Calculated properties

Within AM05, LaInZnTeSe$_2$ in Pm, #6 (remark: doubtful: it includes the strain energy of another functional's geometry) is found to have an energy relative to the composition-weighted average of LaInZnTe$_3$ and LaInZnSe$_3$ in their P21/m forms of -1.212 meV per atom. LaInZnTe2Se in Pm was studied in AM05+U (remark: doubtful: it includes the strain energy of another functional's geometry), where its energy relative to the composition-weighted average of LaInZnTe$_3$ and LaInZnSe$_3$ in their P21/m forms equals 8.619 meV per atom.